DFT results

Within r2SCAN on HSE06 geometries, a Sn–vacancy defect pair (Sn_Ga–Vac_As) in zinc blende GaAs (charge +1, spin 1/2, about Cs symmetry, nucleus: As with 4 Ga at 2.44 to 2.48 Å, 2.48 Å from the atom with the most spin, mean of 2 alike) (remark: this charge is never the stable one; the isotropic part lacks core polarization; in a test radical the isotropic part was over 25% off the all-electron value) is found to have a ⁷⁵As isotropic hfcc of 121 MHz and a ⁷⁵As anisotropic hyperfine constant b (A∥ = a + 2b) of 17.2 MHz.